DFT results

We ran transition-state theory on r²SCAN+rVV10 on the reaction [C8H17S]* + RuO4 → [C8H17S]ORuO3* at a full inhibitor layer of 1-octanethiol (bound by OctSH → C8H17S* + ½ H2; 5.7 per nm²) on clean Ru(0001) (supercell area 1.57 nm², p_gas = 10 Pa) (remark: not checked against measurements; from a constrained structure, not a true saddle; the adsorbed precursor is ionized, so this holds only at about one per cell; the top may be a constrained point on the way into the layer; with estimated vibrations) and found that its log10 of the prefactor of the reaction from the adsorbed state in s⁻¹ (250 °C) is 12.1 and its log10 of the rate constant of the reaction from the adsorbed state in s⁻¹ (250 °C) is 3.2.

We ran transition-state theory on r²SCAN+rVV10 on the reaction O-[C4H12NSi]* + Hf(NMe2)4 → O-Hf(NMe2)3* + [C4H12NSi]NMe2 (Hf(NMe2)4 = tetrakis(dimethylamido)hafnium) at a full inhibitor layer of bis(dimethylamino)dimethylsilane (bound by SiMe2(NMe2)2 + H* → SiC4H12N* + C2H7N; 1.7 per nm²) on a-HfO₂ with an OH site density of 6.7 sites/nm² (supercell area 1.19 nm², p_gas = 10 Pa) (remark: not checked against measurements; a higher saddle may lie on the way; an unconfirmed saddle; one patch of a glass that a learned potential made; other bonds change too; with estimated vibrations) and found that its log10 of the prefactor of the reaction from the adsorbed state in s⁻¹ (250 °C) is 8.3 and its log10 of the rate constant of the reaction from the adsorbed state in s⁻¹ (250 °C) is -8.2.